Calculated properties

decomposition of surface-bound N2H4 to surface-bound NH2NH and H on Mo(110) with 6.2 coadsorbed Br atoms per nm², 1.12 nm² cell by harmonic transition-state theory on RPBE//rev-vdW-DF2 (remark: any barrier to entering the layer is left out) → log10(reaction probability per collision from the gas) at 300 °C, site blocking by the layer ignored -6.0